Si(100)-(2×1):NH₂,H with one NH₂ and one H per dimer and the NH₂ groups aligned along one side of the row, reaction N-H* + SiMe3(NMe2) → N-SiMe3* + HNMe2 (first ligand exchange), lateral cell area of 1.18 nm² by RPBE//r²SCAN+rVV10 (remark: r2SCAN+rVV10 missed its lab check on barriers) => activation barrier (from the adsorbed state) 1.58 eV, transition-state energy (relative to the separated reactants) 1.76 eV, reverse barrier (from the adsorbed products) 1.44 eV, overall barrier (largest rise from any state to a later one, desorption included) 1.76 eV
amorphous SiO₂ with 4.1×10¹⁴ OH/cm², reaction O-H* + Si(nPr)Cl3 → O-Si(nPr)Cl2* + HCl (first ligand exchange), lateral cell area of 1.45 nm² by rev-vdW-DF2//r²SCAN+rVV10 (remark: r2SCAN+rVV10 missed its lab check on barriers; a higher saddle may lie on the way; one patch of a glass that a learned potential made) => activation barrier (from the adsorbed state) 1.27 eV, transition-state energy (relative to the separated reactants) 0.54 eV, reverse barrier (from the adsorbed products) 1.15 eV, overall barrier (largest rise from any state to a later one, desorption included) 1.27 eV